r²SCAN gives As1 N1 O1 Th2 [P3m1, trigonal] (+1.5% biaxial strain in the (0001) plane) an out-of-plane strain ε⊥ for the (0001) orientation of -1.138 %.
r²SCAN predicts that Cu3 Pt2 [R3̄m, rhombohedral] (+2.4% biaxial strain in the (0001) plane) has an out-of-plane strain ε⊥ for the (0001) orientation of -2.148 %.
r2SCAN+D3(BJ) predicts that tantalum(IV) sulfide (TaS₂) [R3̄m, rhombohedral] (-1.6% biaxial strain in the (0001) plane) has an out-of-plane strain ε⊥ for the (0001) orientation of 0.606 %.
r2SCAN+D3(BJ) gives ordered InSe₀.₇₅S₀.₂₅ [R3m, rhombohedral] (+1% biaxial strain in the (0001) plane) an out-of-plane strain ε⊥ for the (0001) orientation of -0.774 %.
r2SCAN+D3(BJ) gives Hf1 S6 Se4 Sn4 [P3m1, trigonal] (-1.5% biaxial strain in the (0001) plane) an out-of-plane strain ε⊥ for the (0001) orientation of 1.061 %.
r²SCAN gives C3 Ge1 Mo1 Ti1 [P3m1, trigonal] (-0.8% biaxial strain in the (0001) plane) an out-of-plane strain ε⊥ for the (0001) orientation of 0.754 %.
r²SCAN gives Al1 As3 Ga4 N2 [R3m, rhombohedral] (+0.5% biaxial strain in the (0001) plane) an out-of-plane strain ε⊥ for the (0001) orientation of -0.243 %.
r²SCAN predicts that Mg2 O3 Zn1 [P6̄m2, hexagonal] (+2% biaxial strain in the (0001) plane) has an out-of-plane strain ε⊥ for the (0001) orientation of -1.491 %.
r²SCAN gives B1 Ba1 Br1 O3 Pb1 [P3, trigonal] (-1.2% biaxial strain in the (0001) plane) an out-of-plane strain ε⊥ for the (0001) orientation of 1.376 %.
r²SCAN gives Zn3MoO6 [R3] (-1% biaxial strain in the (0001) plane) an out-of-plane strain ε⊥ for the (0001) orientation of 0.550 %.
r²SCAN predicts that dimanganese nitride (Mn₂N) [P6₃/mmc, hexagonal] (+2.4% biaxial strain in the (0001) plane) has an out-of-plane strain ε⊥ for the (0001) orientation of -1.288 %.
r²SCAN gives C1 Ga1 Ta1 Ti1 [P3̄m1, trigonal] (-3% biaxial strain in the (0001) plane) an out-of-plane strain ε⊥ for the (0001) orientation of 2.008 %.